| Formula | Space group | Case | Theory | Remark | ²⁷Al isotropic hyperfine coupling constant [MHz] | Axial part b of the aluminum-27 hyperfine interaction (A∥ = A_iso + 2b) [MHz] |
|---|---|---|---|---|---|---|
| w-AlN | - | complex of a Zn dopant on an Al site and a C dopant on a N site, charge -1, spin 1/2, about C3v symmetry, nucleus: Al with 4 N at 1.89 to 1.93 Å, 2.86 Å from the atom with the most spin | PBEsol on HSE06 geometries | the isotropic part lacks core polarization | 2.33 | 0.56 |
| alpha-Al2O3 | R-3c | Y on Al's site next to a vacancy of O, charge -1, spin 1/2, about C1 symmetry, nucleus: Al with 5 O at 1.82 to 2.05 Å, 2.7 Å from the atom with the most spin | DD-PBE0 on HSE06 geometries | the isotropic part lacks core polarization | 470 | 23.4 |
| sinoite (Si2N2O) | - | complex of a P dopant on a Si site and an Al dopant on a Si site, charge +1, spin 1/2, about C1 symmetry, nucleus: Al with 1 O at 1.74 Å and 3 N at 1.79 to 1.92 Å, part of the defect, 1.92 Å from the atom with the most spin | PBEsol on HSE06 geometries | the isotropic part lacks core polarization | -15.3 | 0.38 |